Calculated properties

Crystal	Symmetry	Functional	Worst-axis ρ_0λ [×10⁻¹⁶ Ω m²]
monoclinic Sr2Pd	C2/m, No. 12	r2SCAN+rVV10	41.1
tetragonal Sc2FeNiC	P4/mmm, No. 123	r²SCAN	21.3
tetragonal Rh2NiSb	I4/mmm, No. 139	r²SCAN	19.3
hexagonal Zr	P63/mmc, No. 194	r²SCAN	9.92
tetragonal La3Cu2Zn	P4/mmm, No. 123	r²SCAN	15.9
BaAu2GaGe	I-4m2	r²SCAN	34.0
orthorhombic Y3CuAg	Cmcm, No. 63	r²SCAN	107
monoclinic Y4As2TeSe	P2/m, No. 10	r2SCAN+rVV10	27.0